Calculated properties

When Na<sub>3</sub>CaMg<sub>5</sub>Al<sub>3</sub>P<sub>8</sub> (P1) is calculated with HSE06, the calculated minimum direct band gap is 2.48 eV.